v2-sregTM gives ZrHf4Se8Te2 (P3m1) a density of states N(E) averaged over approximately EF ± 0.4 eV of 0.198 states/eV per atom. SOGGA predicts that a (110) slab of TiNaCs2Cl6 (about 11 Å thick, with I for the outermost Cl) has a highest spin magnetic moment among all atomic sites of 1.054 Bohr magnetons. PBEsol+DMFT predicts that S substituting for N in Rh2LaB2N (I4/mmm) (1 in 5) has a largest lasting magnetic moment of any d shell in the paramagnetic regime of 0.035 Bohr magnetons and a largest instantaneous d-shell magnetic moment of 1.232 Bohr magnetons. HSE06 gives Zn2Ti3O (P4132) an isotropic Poisson ratio (VRH) of 0.248.